According to r2SCAN with HSE06 band edges, interstitial H in CaZr2TeO8 (space group #65) (in the growth that favours it most) (remark: further charges may be stable) has a formation energy E_f of the defect with charge +1 for a Fermi level at the top of the valence band of -1.93 eV and a formation energy E_f of the defect with charge -1 for a Fermi level at the top of the valence band of 4.34 eV.

At the r2SCAN level, the (0001) face of V4ZnGeC2 (space group #187) (Zn termination above V) shows a work function φ of 4.35 eV.

According to r2SCAN+rVV10 on a learned potential's paths, K_{i} migration in Fr2KI3 (space group #164) (ion charge: 1, path: the easiest that leads in all three directions) has an E_m (3D) of 0.70 eV.

At the r2SCAN with HSE06 band edges level, Zr replacing La in La2SiO4Se (space group #57) (site 4d at 0.38 0.54 0.25, in the growth that favours it most) shows a midgap formation energy of 2.10 eV.

According to DD-RSH-CAM, a Te vacancy in IrSbTe (space group #198) has a trap level E_t − E_v (1+/2+) of 0.27 eV, a trap depth E_c − E_t (1+/2+) of 0.77 eV, a trap level E_t − E_v (0/1+) of 0.39 eV and a donor ionization energy (0/1+) of 0.65 eV.

At the r2SCAN+rVV10 with HSE06 band edges level, Ac on the Ca site in CaAcAgTe3 (space group #11) shows a trap level E_t − E_v (0/1+) of 1.45 eV and a donor ionization energy (0/1+) of 0.03 eV.

According to r2SCAN with HSE06 band edges, C on O's site in moganite (SiO2) (space group C2/c) (site 8f at 0.21 0.43 0.69) (remark: further charges may be stable) has a number of unpaired electrons (q = +4) of 0.00, a number of unpaired electrons (q = +2) of 0.00, a number of unpaired electrons (q = 0) of 2, a number of unpaired electrons (q = -1) of 1 and a number of unpaired electrons (q = -2) of 0.00.

According to r2SCAN on a learned potential's paths, Ag_{i} migration in 3R-AgInO2 (ion charge: 1, path: the easiest) has an E_mig of 0.02 eV.